crystal, space group, case, functional, remark, result
α-GeTe, R3m, -1.6% biaxial strain in the (0001) plane, DFT (PBEsol), -, "energy relative to the unstrained cell 4.535 meV/atom; mean in-plane stress, positive in tension -1.708 GPa"
W-Mo compound WMo, Ama2, +2.4% (010) biaxial strain, PET-OMAD-S (machine-learned potential), -, "energy relative to the unstrained cell 22.09 meV/atom; mean in-plane stress, positive in tension 9.225 GPa"
magnesium osmium hydride Mg2OsH6, Fm-3m, +3% biaxial (111) strain at constant perpendicular cell length, PET-OMat-S (machine-learned potential), -, "energy relative to the unstrained cell 7.782 meV/atom; mean in-plane stress, positive in tension 4.471 GPa"
Ga8Se5S3, Cm, -2.4% biaxial strain in the (100) plane, r2SCAN+D3(BJ), -, "energy relative to the unstrained cell 12.31 meV/atom; mean in-plane stress, positive in tension -3.553 GPa"
Si3Ge5, Pmm2, +0.75% biaxial strain in the (100) plane, DFT (r2SCAN), -, "energy relative to the unstrained cell 1.288 meV/atom; mean in-plane stress, positive in tension 1.452 GPa"
magnesium cadmium zinc sulfide MgCdZn2S4, P3m1, -1.5% uniaxial deformation along [11-20], SevenNet-l3i5 (machine-learned potential), -, "energy relative to the unstrained cell 0.958 meV/atom; uniaxial stress, positive in tension -0.919 GPa"
Hf2SiN4, I-42d, +2.4% (001) biaxial strain, DFT (PBE), doubtful, energy relative to the unstrained cell 15.56 meV/atom
Ti3Al, P63/mmc, "-2.25% biaxial strain in the (0001) plane, other dimensions held", EAM (force field), -, "energy relative to the unstrained cell 16.92 meV/atom; mean in-plane stress, positive in tension -7.450 GPa"
Ir-Al compound IrAl5, R-3c, -0.8% (0001) biaxial strain, PET-OMat-S (machine-learned potential), -, "energy relative to the unstrained cell 1.198 meV/atom; mean in-plane stress, positive in tension -1.568 GPa"
Zr2GeSiO8, P3, +1.5% uniaxial deformation along [11-20], rigid-ion Morse (force field), -, "energy relative to the unstrained cell 0.780 meV/atom; uniaxial stress, positive in tension 0.675 GPa"
Al3NPAs, P3m1, +0.75% uniaxial deformation along [0001], PBE+D3, -, "energy relative to the unstrained cell 0.488 meV/atom; uniaxial stress, positive in tension 1.344 GPa"
W-Mo compound W7Mo, P-4m2, "under uniaxial strain of +1.6% in the [001] direction, other dimensions fixed", GFN1-xTB (tight binding), -, "energy relative to the unstrained cell 7.350 meV/atom; uniaxial stress, positive in tension 7.713 GPa"
Sr2NCl, R-3m, -2% biaxial strain in the (0001) plane, CHGNet 0.3.0+D3(BJ) (machine-learned potential), -, "energy relative to the unstrained cell 4.588 meV/atom; mean in-plane stress, positive in tension -1.675 GPa"
Hg5Zn3S7Se, P3m1, -0.5% (11-20) biaxial strain, Stillinger-Weber (force field), -, "energy relative to the unstrained cell 0.424 meV/atom; mean in-plane stress, positive in tension -0.592 GPa"
indium gallium phosphide In3Ga4P7, R3m, -3% (0001) biaxial strain, GFN1-xTB (tight binding), -, "energy relative to the unstrained cell 19.47 meV/atom; mean in-plane stress, positive in tension -4.533 GPa"
lead bismuth tantalum oxide Pb2BiTaO6, Amm2, -1.5% (100) biaxial strain, DFT (PBEsol), -, "energy relative to the unstrained cell 2.668 meV/atom; mean in-plane stress, positive in tension -1.493 GPa"
ferroelectric LiTaO3, R3c, +0.75% uniaxial strain along [11-20], PET-MAD-S 1.6+D3(BJ) (machine-learned potential), -, "energy relative to the unstrained cell 0.354 meV/atom; uniaxial stress, positive in tension 1.498 GPa"
Ag-Cu-In compound Ag5CuIn2, Pmm2, +3% uniaxial deformation along [010], PET-OMAD-S (machine-learned potential), -, "energy relative to the unstrained cell 2.006 meV/atom; uniaxial stress, positive in tension 1.452 GPa"
Mn-Fe-Co-Sn compound MnFeCoSn, F-43m, "under uniaxial strain of -2.25% in the [110] direction, other dimensions fixed", PET-OMat-S (machine-learned potential), -, "energy relative to the unstrained cell 6.464 meV/atom; uniaxial stress, positive in tension -7.117 GPa"
TiHf2NbSi4, Pmmm, +3.6% shear strain between [010] and [001], PET-OMat-S (machine-learned potential), -, energy relative to the unstrained cell 1.027 meV/atom; shear stress 0.484 GPa
indium gallium aluminum antimonide In3GaAl2Sb6, Cm, +2.4% uniaxial deformation along [100], DFT (PBEsol), -, "energy relative to the unstrained cell 3.993 meV/atom; uniaxial stress, positive in tension 1.684 GPa"
WMoS2Se2, Cm, -1% (100) biaxial strain, PBE+D3(BJ), -, "energy relative to the unstrained cell 3.269 meV/atom; mean in-plane stress, positive in tension -2.668 GPa"
AlB3N2P2, P3m1, +2.4% biaxial (0001) strain at constant perpendicular cell length, PBE+D3(BJ), doubtful, energy relative to the unstrained cell 20.44 meV/atom
magnesium cobalt oxide MgCo3O4, P2/m, -2.4% uniaxial deformation along [010], rigid-ion Morse (force field), doubtful, "energy relative to the unstrained cell 4.485 meV/atom; uniaxial stress, positive in tension -6.366 GPa"